Calculated properties

PBE gives V3Ru2Rh3 (Pbam) a magnetic moment of 0.0 μB/atom.
rSCAN predicts that Fe2Ni (P-3m1) has a magnetic moment of 2.1 μB/atom.